Simulation summary

r2SCAN meta-GGA predicts that the (110) surface of CuFeSe2 in P-42m (ending in half a plane of FeSe over CuSe, from the bulk band edges) has an ionization energy of 5.5 eV.
r2SCAN+U predicts that a (0001)-oriented surface of GaVO₃ in P6₃/mmc, No. 194 (terminated by half a plane of GaO, with O beneath, from the bulk band edges) has an ionization energy of 5.5 eV.
HSE06 hybrid DFT predicts that a (100)-oriented surface of KNaEuNbO₅ in P4/nmm, No. 129 (terminated by 2 O, with KNaEuNbO beneath, from the bulk band edges) has an ionization energy of 5.3 eV.
r2SCAN meta-GGA predicts that a (001)-oriented surface of Ba₂Ag₂NiO₂Se₂ in I4/mmm, No. 139 (terminated by half a plane of Se, with 2 Ag beneath, from the bulk band edges) has an ionization energy of 5.9 eV.
HSE06 hybrid DFT gives a (101̄)-oriented surface of MoO₃ in Pc, No. 7 (terminated by half a plane of O, with 2 O and Mo₂O beneath, from the bulk band edges) an ionization energy of 9.9 eV. Experimentally, MoO3 (Pnma) has an ionisation energy of 9.5 eV.
r2SCAN meta-GGA gives the (100) surface of Ca3Ge2As4 in P21/c (ending in Ca (out of CaGe) over half a plane of As, As, Ge (out of CaGe) and 2 Ca, from the bulk band edges) an ionization energy of 3.3 eV.
r2SCAN meta-GGA predicts that a (101)-oriented surface of MgZnPtO₄ in Imma, No. 74 (terminated by half a plane of Mg, with Zn beneath, from the bulk band edges) has an ionization energy of 4.0 eV.
HSE06 hybrid DFT predicts that the (010) surface of Ba2Cu(OH)6 in P21/c (ending in H over half a plane of O4H2 and BaH, from the bulk band edges) has an ionization energy of 5.9 eV.
r2SCAN+rVV10 gives the (11-1) surface of Ag2Ga2Te3Se in C2 (ending in GaTe over AgTe, from the bulk band edges) an ionization energy of 5.2 eV.
HSE06 hybrid DFT predicts that a (110)-oriented surface of AgZn₂AlSe₄ in I4̄2m, No. 121 (Se-terminated, with 2 Zn beneath, from the bulk band edges) has an ionization energy of 6.4 eV.
r2SCAN+rVV10 predicts that the (100) surface of KF·2H2O in Pmc21 (ending in F0.5H2O (out of FH2O) over H, from the bulk band edges) has an ionization energy of 7.0 eV.
r2SCAN+rVV10 gives a (112̄0)-oriented surface of wurtzite CdTe (CdTe-terminated, with CdTe beneath, from the bulk band edges) an ionization energy of 5.5 eV. Experiment gives CdTe (F-43m) an ionisation energy of 5.9 eV (photoemission threshold).
r2SCAN meta-GGA predicts that a (213̄0)-oriented surface of SiO₂ in P6₃22, No. 182 (O-terminated, with Si₂O, O and O beneath, from the bulk band edges) has an ionization energy of 9.8 eV. In experiments on SiO2 (amorphous), the ionisation energy is 9.4 eV.
r2SCAN+rVV10 predicts that a (111̄)-oriented surface of AgCuIn₂Te₂Se₂ in C2, No. 5 (Ag-terminated, with Te beneath, from the bulk band edges) has an ionization energy of 5.0 eV.
r2SCAN meta-GGA predicts that the (110) surface of Y4Al2O9 in P21/c (ending in O (out of 3 O) over Y, 2 O (out of 3 O) and O, from the bulk band edges) has an ionization energy of 6.2 eV.
HSE06 hybrid DFT gives a (101̄)-oriented surface of C₁₆H₆O₈Zn₂ in C2/c, No. 15 (O-terminated, with CO and H beneath, from the bulk band edges) an ionization energy of 8.8 eV.
r2SCAN meta-GGA gives a (210)-oriented surface of ordered Mg₀.₇₅Zn₀.₂₅O in P4̄3m, No. 215 (terminated by half a plane of Mg, with 2 O beneath, from the bulk band edges) an ionization energy of 5.6 eV.
HSE06 hybrid DFT predicts that a (110)-oriented surface of LaNiB₃O₇ in Cmme, No. 67 (terminated by half a plane of BO, with O beneath, from the bulk band edges) has an ionization energy of 8.2 eV.
HSE06 hybrid DFT predicts that the (010) surface of Cd4Te3S in Pmm2 (ending in CdTe over CdTe and CdTe, from the bulk band edges) has an ionization energy of 5.7 eV.
HSE06 hybrid DFT gives the (001) surface of parawollastonite (CaSiO3) in P21/c (ending in O over Ca and SiO, from the bulk band edges) an ionization energy of 7.3 eV.
HSE06 hybrid DFT gives the (101) surface of C14H28CoN2O12 in P-1 (ending in H2N (out of H5NO2) over 2 C (out of C2O), 2 C (out of C2H), 2 H (out of 3 H) and C, from the bulk band edges) an ionization energy of 6.4 eV.
r2SCAN+U predicts that a (101̄0)-oriented surface of hexagonal FeInO₃ (FeO₂-terminated, with In₂O₂ beneath, from the bulk band edges) has an ionization energy of 5.9 eV.
HSE06 hybrid DFT predicts that a (201̄)-oriented surface of K₃HSe₂O₈ in C2/c, No. 15 (terminated by half a plane of H, with O beneath, from the bulk band edges) has an ionization energy of 8.4 eV.
r2SCAN meta-GGA gives the (0001) surface of K2Pb(OH)6 in R-3 (ending in 3 H over 3 O, from the bulk band edges) an ionization energy of 5.6 eV.
HSE06 hybrid DFT gives the (001) surface of InNbO4 in C2/m (ending in O over O and InO, from the bulk band edges) an ionization energy of 7.6 eV.
r2SCAN meta-GGA gives a (101)-oriented surface of chalcopyrite MgSiP₂ (terminated by half a plane of P, with Mg beneath, from the bulk band edges) an ionization energy of 5.1 eV.
HSE06 hybrid DFT gives a (101̄)-oriented surface of KNdGeS₄ in P2₁, No. 4 (Nd-terminated, with S beneath, from the bulk band edges) (remark: 4f levels left out) an ionization energy of 5.7 eV.
r2SCAN meta-GGA predicts that a (001)-oriented surface of SrIn₂O₄ in Pnma, No. 62 (O-terminated, with O and Sr beneath, from the bulk band edges) has an ionization energy of 6.0 eV.
r2SCAN+rVV10 predicts that a (100)-oriented surface of rock salt BaTe in Fm3̄m, No. 225 (BaTe-terminated, with BaTe beneath, from the bulk band edges) has an ionization energy of 4.6 eV. In the lab, BaTe (cubic, Fm-3m) shows an ionisation energy of 4.8 eV (298 K, photoelectric threshold).
r2SCAN meta-GGA gives the (130) surface of KNd2CuS4 in Cmcm (ending in half a plane of Cu over K, from the bulk band edges) (remark: 4f levels left out) an ionization energy of 4.3 eV.
r2SCAN meta-GGA gives a (010)-oriented surface of K₂BeF₄ in Pnma, No. 62 (F-terminated, with K₂BeF₂ beneath, from the bulk band edges) an ionization energy of 8.4 eV.
HSE06 hybrid DFT predicts that the (102) surface of BaPr2ZnO5 in I4/mcm (ending in Pr over O, from the bulk band edges) (remark: 4f levels left out) has an ionization energy of 4.9 eV.